Crystal  Symmetry  experiment  Theory  Result
CuGe2P3  Cc  CuGe2P3 (F-43m): hole mass = 0.56 m_e (optical effective mass, p-type, Hall and infrared reflectivity)  DFT (r2SCAN)  density-of-states mass of conduction electrons 0.32 mₑ; conduction band effective density of states N_c at 300 K 4.6e+18 cm^-3; energy of the next conduction band above the lowest one 0.45 eV; effective mass (holes) 0.25 mₑ; m_h* (DOS) 0.51 mₑ; hole effective density of states (Nv) at 300 K 9e+18 cm^-3
Al16Ir7Zr6  Fm-3m  -  DFT (r2SCAN)  Zr spin moment magnitude (with SOC) 0.16 Bohr magnetons
NbTlLiF6  P-31c  -  hybrid DFT (HSE06)  max. abs. magnetic moment per Nb atom (within atomic spheres) 0.50 Bohr magnetons
ZnV2Cl6  C2/m  -  hybrid DFT (HSE06)  calculated smallest valence-to-conduction band separation at the same k-point 4.00 eV
UTl2S4  Pbam  -  r²SCAN+rVV10  VB1–VB2 splitting 0.07 eV
Pt3Ho  Pm-3m  -  DFT (r2SCAN)  d_NN(Ho–Pt) 2.88 Å
RuNiHfSc  F-43m  -  DFT (r2SCAN)  μ_0M 0.034 T; spin polarization ratio at the Fermi level -7 %
Zr3C2P  P63/mmc  -  DFT (r2SCAN)  formation enthalpy -1.18 eV per atom